Computed values

Compound; Symmetry; Functional; Remark; Formation energy [eV per atom]
orthorhombic Mg4Te3Se; Amm2; DFT-LDA; doubtful: it includes the strain energy of another functional's geometry; -0.88
tetragonal MgCa4Sr; P4/mmm; GAM; -; 0.00
tetragonal Ag2CdI4 (silver cadmium iodide); I-42m; DFT (PBEsol); -; -0.53
cubic Ga3BN4; P-43m; HSE06 hybrid DFT; -; -0.52
tetragonal TlKS2; I4/mcm; DFT-LDA; -; -0.76
Ca2ZnO3; C2/m; MACE-MPA-0 (machine-learned potential); -; -2.49
B2Al3P3Sb2; R3m; r2SCAN meta-GGA; -; -0.09
Al2RuGa3; R-3m; mBEEF; doubtful: it includes the strain energy of another functional's geometry; -0.14
cubic GaCuAgIr; F-43m; r2SCAN+rVV10+SOC; -; -0.05
tetragonal Al6AuBa; P4/mmm; rSCAN; -; -0.36
cubic SnGe5N8; F-43m; DFT (PBEsol); -; -0.05
rhombohedral ScLuO2; R-3m; SevenNet-l3i5 (machine-learned potential); -; -2.95
In4AlN5; I-4m2; r2SCAN+D3(BJ)-ATM+SOC; -; -0.38
orthorhombic Be3HgSTe3; Amm2; DFT (PBEsol); -; -0.37
monoclinic Bi3Zn2Ca2Sr2As; Cm; BEEF-vdW; -; -0.75
hexagonal Zn4Cu2GeSi; P-6m2; HSE06 hybrid DFT; -; 0.16
yavapaiite-type HfBaP2O8; -; DFT (PBEsol); -; -2.93
ZrMoGe2Si2; C2/m; r2SCAN meta-GGA; -; -0.25
Y3Sc2GaN6; P4/mmm; HSE06 hybrid DFT; -; -1.48
KTl2TaSe4; I-42m; r2SCAN+D3(BJ); -; -0.90
monoclinic CdBa2B2O6; C2/m; SevenNet-0 (machine-learned potential); -; -2.51
tetragonal Ni2ZrAs2; I4/mmm; TPSS; doubtful: it includes the strain energy of another functional's geometry; -0.55
orthorhombic Ge3Se; Cmcm; HSE06 hybrid DFT; -; 0.30
AuIn2AsTe2; I-4m2; r2SCAN meta-GGA; -; -0.32